formula	system	method	remark	result
F/Al(110) at a coverage of 26.7 atoms/nm²	recoil ejection of F from the surface, F recoil perpendicular to and away from the surface, outermost site, 2 F–Al surface bonds, cell area 0.90 nm², 0 K	PBEsol on r²SCAN geometries	the same calculation in r2SCAN missed its lab check on differences between elements' cohesive energies	energy required to fully detach neutral F without re-optimisation of any atomic positions 8.02 eV
amorphous HfO2 with 6.7 OH per nm², then with OH replaced by F at 6.7 per nm²	recoil ejection of HfF from the surface, outward normal kick, whole HfF moiety with shared ligands, anchored by 4 Hf-O, 2 Hf-F and 1 F-Hf bonds, Hf 3.49 Å below the highest atom, 1.19 nm² cell, 0 K	HSE06 on r²SCAN geometries	not checked against measurements; a learned potential made the glass	unrelaxed removal energy of neutral HfF (all atoms fixed) 21.65 eV
H-passivated Si(110) (initially one H per top-layer Si) with HCl added at a coverage of 0.8 nm⁻²	recoil ejection of Cl from the surface, chlorine at a depth of 0.85 Å from the slab's highest atom, attached through 1 Cl–Si bond, recoiling perpendicularly outward, 0 K, 1.25 nm² cell	HSE06 on r²SCAN geometries	the same calculation in r2SCAN missed its lab check on differences between elements' cohesive energies	energy required to fully detach neutral Cl without re-optimisation of any atomic positions 4.12 eV
free-OH-terminated a-SiO2, reconstructed, then dosed with HCl at 2.8 nm⁻²	recoil ejection of H from the surface, kick along the outward normal to the H atom and not to its ligands, which has 1 H-Cl bond to the surface or its ligands and lies 0.90 Å below the highest atom, 1.45 nm² cell at 0 K	r²SCAN+rVV10 on r²SCAN geometries	not checked against measurements; a learned potential made the glass	energy required to fully detach neutral H without re-optimisation of any atomic positions 4.68 eV
Si0.5Ge0.5(100) (2×1), H-capped on every dimer atom, with 6.5 nm⁻² of the H exchanged for Cl	recoil ejection of GeCl from the surface, GeCl pushed outward along the surface normal as a whole, 2 Ge-Ge and 1 Ge-Si bonds to the substrate, Ge 2.05 Å under the highest atom, 1.22 nm² surface cell, 0 K	DFT (r2SCAN)	not checked against measurements	unrelaxed removal energy of neutral GeCl (all atoms fixed) 5.07 eV
O/Ru(10-10) at a coverage of 6.5 atoms/nm²	recoil ejection of O from the surface, O recoil perpendicular to and away from the surface, outermost site, 3 O–Ru surface bonds, cell area 0.92 nm², 0 K	RPBE on r²SCAN geometries	the same calculation in r2SCAN missed its lab check on differences between elements' cohesive energies	energy required to fully detach neutral O without re-optimisation of any atomic positions 5.16 eV